{"formula": "zinc telluride", "case": "phosphorus at the tellurium position (PTe), defect charge -1, local symmetry Td", "xc": "HSE06 at r²SCAN's lattice", "mean distance from P to 4 Zn neighbours (for the defect's P, 64-site cell, one k-point) [Å]": 2.331}
{"formula": "zinc selenide", "case": "phosphorus at the selenium position (PSe), defect charge -1, local symmetry Td", "xc": "PBEsol at r²SCAN's lattice", "mean distance from P to 4 Zn neighbours (for the defect's P, 64-site cell, one k-point) [Å]": 2.288}